First-principles data

[r2SCAN+rVV10] capacitor at V = 0 (film: wurtzite Ga₀.₆₇Sc₀.₃₃N (0001), both electrodes: TaN (111) with Ta termination), 8 cation planes thick, ordered alloy with zigzag chains of the rarer cation, rock-salt TaN strained to fit the film, single domain, at the interface that the polarization points toward (remark: not checked against measurements; the electrode is strained by up to 6.5%; an interface reacted; the film reconstructed here): number of contacts per unit area between film N and electrode Ta atoms = 31.7 per nm², closest N(film)···Ta(electrode) contact = 1.99 angstrom, mean separation of film N and electrode Ta atoms in contact across the interface = 2.17 angstrom, number of contacts per unit area between film Ga and electrode Ta atoms = 7.0 per nm², closest Ga(film)···Ta(electrode) contact = 2.87 angstrom, mean separation of film Ga and electrode Ta atoms in contact across the interface = 3.11 angstrom
[r2SCAN+rVV10] shorted MIM capacitor with a wurtzite GaN(0001) dielectric and Ta(110) electrodes, 8 cation planes thick, bcc Ta strained to fit the film, single domain, at the interface that the polarization points away from (remark: not checked against measurements; an interface reacted): number of contacts per unit area between film N and electrode Ta atoms = 43.4 per nm², closest N(film)···Ta(electrode) contact = 2.03 angstrom, mean separation of film N and electrode Ta atoms in contact across the interface = 2.13 angstrom, number of contacts per unit area between film Ga and electrode Ta atoms = 34.2 per nm², closest Ga(film)···Ta(electrode) contact = 2.63 angstrom, mean separation of film Ga and electrode Ta atoms in contact across the interface = 2.94 angstrom